Computed values

Crystal	Case	Functional	Remark	Zn 1s binding energy shift in the initial-state approximation, relative to the Zn mean in the pristine film [eV]	ΔEB(Zn 1s, initial state) with respect to the same site in the defect-free cell [eV]
amorphous InGaZnO4 generated with a cooling rate of 270 K/ps	Zn atom (bonded to 4 O; 2.56 Å from the defect) at interstitial H (charge -1; as a hydroxyl; nearest metals Zn at 2.6 Å, Zn at 2.7 Å, Zn at 2.8 Å, In at 2.9 Å and In at 3.3 Å)	r2SCAN meta-GGA	not checked against measurements; a learned potential made the glass; metals trap two of the electrons, and in HSE06 such forms are almost never as stable as charge +1; includes a lasting rearrangement of the glass; without the cell's charged background, about 0.2 eV higher per unit of positive charge; with the core hole its sign may differ	0.04	0.23